Crystal & Symmetry & System & Method & Density of states within about 0.4 eV of the Fermi level [states/eV per atom] \\
\hline
In4CuCa & P21/m & neutral antisite In on the Cu sublattice (In_Cu), 24-atom supercell & r2SCAN & 0.316 \\